formula, space group, functional, remark, result
tetradymite-type Hf2PTe2, R-3m, optB88-vdW, without LO-TO splitting, highest-frequency Γ mode without LO–TO splitting 335 cm^-1
hexagonal LiBa2CuSb2, P-6m2, GGA-PBEsol, -, lowest optical-branch frequency at the BZ center (negative for an imaginary mode) 67.49 cm^-1